{"formula": "interstitial oxygen near the interface between Al2O3 and Ge(001)", "case": "0.5 Å into the Ge from interface 2, the lower (001) face of Ge against Al2O3, bonded to 3 Ge at charge 0, bonded to 1 Al + 2 Ge at charge -2", "xc": "HSE06", "remark": "one site in one model; one charge is only metastable; includes a wider rearrangement of the stack; the defect moves or rebonds away from this site; not converged with the cell's size; this method missed its lab check", "0/-1 trap level above the germanium valence band edge [eV]": 0.87, "E_CBM(Ge) − ε(0/-1) [eV]": -0.20, "thermodynamic charge-state transition energy (0/-1) measured from the valence band top of amorphous Al2O3 [eV]": 3.12, "CTL (0/-1) depth below the a-Al2O3 CBM [eV]": 2.31}